Within r2SCAN, intermetallic Hf3Ga2 (space group #127) is found to have a mass density of 11.73 g/cm³, an average nearest-neighbor distance ⟨d_NN⟩ of 2.682 Å, a lattice constant a of 7.226 Å, a lattice constant c of 3.660 Å and a Ga-site bond length averaged over the 9 nearest neighbours of 2.798 Å.